Simulation summary

KNiO6I in P312, -1.2% uniaxial strain along [0001] / r2SCAN / volume: 14.2 Å³ per atom
TaZrSc6 in Pmm2 / SOGGA11 / density of states within about 0.2 eV of the Fermi level: 1.453 states/eV per atom
Au2NpGe2 in I4/mmm / LDA (remark: not the ground state) / density of states within about 0.2 eV of the Fermi level: 2.221 states/eV per atom / spin polarisation near the Fermi level: 88.46 % / largest spin moment on one atom: 3.746 μB
Al2Ni3PdTi2 in P3m1 / PBEsol (remark: doubtful: the average over energy may be far from the value at the Fermi level itself, and can even change the other way) / density of states within about 0.2 eV of the Fermi level: 0.714 states/eV per atom
Ga3In2As4Sb in I-4m2, uniaxially strained by -1% along [100] / r2SCAN / volume: 26.0 Å³ per atom
ordered Mg0.2Zn0.8O in Immm, under biaxial strain of -1% in the (001) plane / HSE06 / calculated band gap: 3.11 eV [observed: Mg0.2Zn0.8O (alloy, wurtzite, P63mc): optical gap 3.75 eV (film, 300 K, nominal composition, Mg fraction 0.1725 by EDX, Tauc plot of absorption)]
rock-salt InP in Fm-3m, under biaxial strain of -1.5% in the (001) plane, other dimensions fixed / PET-MAD-S 1.6 (machine-learned potential) / energy relative to the unstrained cell: 6.011 meV/atom / mean in-plane stress, positive in tension: -3.242 GPa
Ti3Te in Pm-3n / r2SCAN+SOC / density of states within about 0.2 eV of the Fermi level: 1.438 states/eV per atom
Zr5Se6Te4 in P-3m1 / r2SCAN+rVV10 / bulk modulus: 31 GPa
Ni4Co5Pt in P3m1 / PBEsol / formation energy: 0.05 eV per atom
Ni4CaSrF12 in C2/m, under biaxial strain of +2% in the (001) plane / r2SCAN / net magnetic moment: 0.44 μB per atom
Sn5CoU in P4/mmm / HSE06 (remark: doubtful: it includes the strain energy of another functional's geometry) / formation energy: -0.11 eV per atom